First-principles data

In5PAs4 [Cm], neutral As vacancy (site 3 of 4), 30-atom cell by DFT-HSE06 → calculated largest E_g near the Fermi energy 0.309 eV, calculated energy of the lowest unoccupied state relative to the highest occupied state 0.000 eV, net spin magnetization integrated over the cell 0.998 μB, maximum local spin moment 0.111 μB
cubic LiI, (110)-oriented surface, film 12.8 angstroms in thickness by PET-OMAD-S (machine-learned potential) → specific surface energy 0.21 J/m²
tetragonal ordered Sc0.5In0.5N [I41/amd] by DFT-PBEsol → V/N 11.9 Å3/atom
monoclinic MoTaV2C4 [C2/m] by vdW-DF-cx → density of electronic states g(E) within roughly 0.2 eV on either side of the Fermi level 0.452 states/eV per atom
cubic InLi3 [Fm-3m], (110)-oriented surface, film 9.4 angstroms in thickness by DFT-PBEsol → electron work function 3.47 eV
ZnCdAl4O8 [Amm2] by DFT-PBEsol → density 5.391 g/cc, average nearest-neighbor distance ⟨d_NN⟩ 1.933 angstrom, lattice parameter along the a axis 9.634 angstrom, unit-cell edge length b 2.831 angstrom, c-axis lattice parameter 9.343 angstrom, mean Zn–neighbor distance (6 nearest neighbors) 2.177 angstrom
rhombohedral ordered Ge0.1Si0.9 [R3m], gallium substituting for germanium, on 1 of 4 sublattice sites by AM05 (remark: doubtful) → net spin magnetization integrated over the cell 0.406 μB, maximum local spin moment 0.037 μB
tetragonal VNb2TaO10 [P-4], neutral vanadium-on-niobium antisite defect, periodic cell with 28 atoms by DFT-PBEsol → mean radial displacement of the defect's first coordination shell (positive outward) -0.096 angstrom, maximum displacement of a host atom from its unrelaxed position 0.229 angstrom
B2 GaIr, (110)-oriented surface, film 10.8 angstroms in thickness by LDA (VWN) (remark: doubtful: it includes the strain energy of another functional's geometry) → specific surface energy 1.61 J/m²
trigonal Ga3AsSb2 [P3m1], (11-20)-oriented surface, film 4.3 angstroms in thickness by DFT-PBEsol → calculated minimum direct band gap 1.480 eV
orthorhombic Pt4Ni2Ge3 [Amm2] by SevenNet-l3i5 (machine-learned potential) → highest Γ-point phonon frequency of the simulation cell 256.2 1/cm
monoclinic InBiSb4Te9 [Cm], 2D sheet, 1 ML by PET-MAD-S 1.6+D3(BJ) (machine-learned potential) → cleavage energy E_cl 0.35 J/m²
Hf2Si [I4/mcm] by revPBE (remark: doubtful: it includes the strain energy of another functional's geometry) → ΔE_f -0.68 eV atom⁻¹; vs observed: formation enthalpy = -190 kJ/mol (298 K)
rhombohedral MgGeN2 [R3m], neutral interstitial nitrogen, 28-atom supercell, referenced to the pure elements by PET-OMat-S (machine-learned potential) → E_form 2.74 eV
tetragonal W2B [I4/mcm], neutral vacancy on the tungsten sublattice, periodic cell with 24 atoms by DFT (LDA) → density of electronic states g(E) within roughly 0.4 eV on either side of the Fermi level 0.508 states/eV per atom
orthorhombic ordered In1.5Ga0.5NAs [Cmm2] by r2SCAN+rVV10 → density of electronic states g(E) within roughly 0.4 eV on either side of the Fermi level 0.140 states/eV per atom